First-principles data

[RPBE on rescaled rev-vdW-DF2 geometries] subsurface interstitial N under the Si-terminated IrSi(011) surface, axes b < a < c, the most weakly bound atom of an adsorbed layer of 5.1 N atoms/nm² (4 per cell), with the others left on the surface, most stable site 2.15 to 4.3 Å deep (remark: the same calculation in rev-vdW-DF2 missed its lab check on pure metals; the layer reconstructs the surface, and other reconstructions may be lower; a whole plane shifted sideways, so it may depend on the slab's size; reference state: metastable, as a structure with two adatoms bonded lies lower): relative energy (on-surface nitrogen taken as zero) = 0.89 eV
[PBEsol] Si diffusion along the coincidence interface of Ir(111) with Si-terminated 3C-SiC(111), matched at 4:3 surface cells, rotated by 30°, SiC strained by 1.9% and 1.9% (remark: the same calculation in r2SCAN missed its lab check; an idealized interface): diffusion barrier of the Si_IrV_Ir pair along [-101] = 2.15 eV, diffusion barrier of the Si_IrV_Ir pair along [1-21] = 2.15 eV, activation energy for migration of the Si interstitial or interstitialcy along [-101] = 1.48 eV, activation energy for migration of the Si interstitial or interstitialcy along [1-21] = 1.48 eV
[PBEsol + Kubo-Greenwood] Rh [Fm-3m], randomly placed F atoms on Rh sites, 12.0 per 100 lattice sites, atoms at rest, averaged over directions (remark: the lattice partly rebuilt itself on relaxing): residual resistivity ρ0 = 42.3 μΩ cm, ρ_res/c (c = defect concentration) = 3.5 μΩ cm per % of sites
[r²SCAN+rVV10] a-TeO2, reaction Te-O + NH3 → Te-NH2 + H-O of one molecule with one Te-O bond, at a typical Te–O–Te linkage of 126°, breaking bond 1.99 Å, target Te bonded to 4 O, leaving O to 2 Te (remark: a learned potential made the glass): ZPE correction to the energy of the reactant complex (relative to the isolated molecule and pristine glass) = 0.14 eV
[rev-vdW-DF2//r²SCAN+rVV10] Ge0.875Sn0.125 (001) 2x1, clean, fully strained to Ge, in-plane strain −1.9%, reaction SiH3CH3(g) → SiH2CH3* + H* (dissociative adsorption) at the two atoms of one dimer (bare Ge and bare Ge), surface supercell of 2.56 nm² (remark: r2SCAN+rVV10 missed its lab check on barriers; a lower path may exist; one random arrangement of the alloy): forward reaction barrier from the adsorbed state = 0.82 eV, ΔE‡ measured from the infinitely separated reactants = 0.41 eV, activation energy of the reverse reaction = 1.46 eV, overall activation energy, largest rise from any state to a later one = 0.82 eV
[r²SCAN+rVV10] amorphous SiO2 surface with 4.1 OH groups per nm², band of the antisymmetric Si-O stretch of O bonded to C and Si (mixed with the O-C stretch of CH3 bonded to O; one mode per cell) at the reacting site after the step O-H* + Si(nPr)(OMe)3 → O-Si(OMe)3* + C3H8, simulation cell of 1.5 nm² (remark: one small patch, and a learned potential made the glass; the product may have lower forms): mean bond distance of the stretching bonds = 1.617 Å, k∥ (Cartesian, interatomic, along the bond) = 27.3 eV/Å², contribution of the assigned motion to the band = 59 %
[BEEF-vdW on rev-vdW-DF2 geometries] clean Co(0001), ordered monolayer of the carboxylic acid C11H5F17O2 (R-COOH → RCOO* + ½ H2, R = 1H,1H,2H,2H-perfluorodecyl), packing density 2.72 molecules/nm², 1 per supercell (remark: this kind of calculation missed its lab check; such changes were mostly too negative): work function change upon coating = 0.43 eV
[PBEsol on r²SCAN geometries] IrAl [Pm-3m], Fe migration by the vacancy mechanism, on Al's site, paired with a vacancy of Al (remark: not checked against measurements): impurity–vacancy binding energy (positive if attractive) = -0.06 eV
[LAK ΔSCF on r²SCAN geometries] amorphous indium gallium zinc oxide with an atomic ratio of In:Ga:Zn = 2:1:3, metal with a share of the trapped electrons at an O vacancy holding one H (charge -1; with two electrons trapped on metals) (remark: not checked against measurements; a learned potential made the glass; without the cell's charged background, about 0.2 eV higher per unit of positive charge; most sites may ionize in a larger cell; some sites include a lasting rearrangement of the glass; most sites are probably less stable than at charge +1): Ga 2p core-level shift (CLS) averaged over 6 Ga sites and referenced to the mean Ga binding energy in the defect-free film = -0.66 eV, lowest Ga 2p binding energy shift among 6 Ga sites with respect to the Ga average in the defect-free film = -0.99 eV, highest gallium 2p binding-energy shift among the 6 sites occupied by gallium, with that element's mean in the defect-free film taken as zero = -0.29 eV
[optB88-vdW//rev-vdW-DF2] CH3CH2CH3/Ni2Al3(10-11) (Al-terminated) (remark: the same calculation in rev-vdW-DF2 missed its lab check on binding energies): harmonic Gibbs free energy of adsorption at 10 Pa and 200 °C = 0.67 eV, harmonic Gibbs free energy of adsorption at 10 Pa and 300 °C = 0.88 eV, harmonic Gibbs free energy of adsorption at 10 Pa and 400 °C = 1.08 eV
[binary-encounter-Bethe (BEB) theory on Hartree-Fock orbitals with an ωB97M-V threshold] gaseous CoF(CO), name: carbonylfluorocobalt (remark: not checked against measurements): total electron-impact ionization cross section at 1000 eV = 2.78 Å²
[HSE06 ΔSCF on r²SCAN+rVV10 geometries] bare anatase-phase TiO2 (101) substrate, F atom (bonded to C, and to Ti of the surface) of intact adsorbed hexafluoroacetylacetone (enol), adsorbate coverage of 0.86 per nm² (remark: not checked against measurements; at best metastable, as a reacted form is lower): F 1s binding energy shift relative to F bonded to C in gas-phase hexafluoroacetylacetone (1.32 Å from its heavy neighbor) = -1.54 eV
[r²SCAN] a-InZnO (In:Zn = 1:5), O atom (bonded to 3 Zn; to 4 Zn without the defect; 3.20 Å from the defect) at an O vacancy holding one H (charge +1; as H on metal; the missing O was bonded to 4 Zn; nearest metals Zn at 1.9 Å, Zn at 2.0 Å, Zn at 2.1 Å, Zn at 2.1 Å and Zn at 3.5 Å) (remark: such values missed their lab check; a learned potential made the glass): ¹⁷O quadrupolar coupling constant C_Q = 4.53 MHz, electric-field-gradient (EFG) asymmetry η = 0.32
[r²SCAN with half a core hole] amorphous InGaZnO4 quenched at 270 K/ps, O atom (neighbours Zn at 1.99 Å (which has 5 O), In at 2.15 Å (6 O), In at 2.18 Å (5 O), Zn at 2.50 Å (5 O)), no defects, quench #2, broadening = 1 eV, energy calibrated to expt. ZnO peak (remark: such values missed their lab check; a learned potential made the glass): O K-edge NEXAFS peak position (5th of 5) = 544.4 eV
[r²SCAN] amorphous indium gallium zinc oxide with an atomic ratio of In:Ga:Zn = 3:2:1, In atom (bonded to 4 O and 1 H; to 4 O without the defect; 2.13 Å from the defect) at interstitial H (charge -1; as H on metal; nearest metals Ga at 1.7 Å, In at 2.1 Å, In at 2.1 Å, In at 2.9 Å and Ga at 3.2 Å) (remark: not checked against measurements; a learned potential made the glass; usually not the lowest form at this charge; without the cell's charged background, about 0.2 eV higher per unit of positive charge; with the core hole its sign may differ): initial-state chemical shift of the In 1s binding energy from its mean in the defect-free film = 0.41 eV, initial-state ΔBE(In 1s) vs. the same atom without the defect = -0.02 eV
[LAK on r²SCAN geometries] a-InZnO (In:Zn = 1:1), O atom (bonded to 2 In and 2 Zn; 3.97 Å from the defect) at an O vacancy with one H 4.2 Å away (charge +1; as H on metal; the missing O was bonded to 3 In and 1 Zn; the metals nearest to the vacant site are In at 2.0 Å, In at 2.3 Å, In at 2.5 Å, Zn at 2.6 Å and Zn at 2.6 Å) (remark: such values missed their lab check; a learned potential made the glass): ¹⁷O quadrupolar coupling constant C_Q = 2.58 MHz